Computed values

## Al3Cu2 in #164, at 300 kelvin
r²SCAN results
remark: metallic, and in good metals electrons carry most of the heat; the lattice part leaves out scattering by electrons, so may be too high
electron thermal conductivity ke at 300 K (WF law): 110 W/mK
lattice thermal conductivity: 7.2 W/mK
lattice thermal conductivity κl in the absence of isotopic disorder: 7.2 W/mK
κph with boundary scattering for 100 nm grains: 5.1 W/mK
lattice contribution to the thermal diffusivity: 2.8 mm²/s
isochoric heat capacity Cv: 2.57 MJ/(m³ K)
anharmonic phonon line width in % of frequency (heat-capacity-weighted average): 2.2

## O6SrTeTi in #149, hole-type charge carriers
r²SCAN+SOC results
remark: The holes are so heavy that they may hop rather than move in bands, which the calculation assumes
Seebeck coefficient (1e+18 cm⁻³ doping, 300 K): 785 μV/K
Seebeck coefficient (1e+19 cm⁻³ doping, 300 K): 587 μV/K
Seebeck coefficient (1e+20 cm⁻³ doping, 300 K): 388 μV/K
Seebeck coefficient (1e+21 cm⁻³ doping, 300 K): 187 μV/K